Calculations on AlCr4V [P4/mmm] with DFT (r2SCAN) yield an interband ε2 (0.5 eV) of 15, an interband ε2 (0.75 eV) of 7.4, an interband ε2 (1 eV) of 12, an interband ε2 (1.25 eV) of 19, an interband ε2 (1.5 eV) of 24 and an interband ε2 (2 eV) of 24.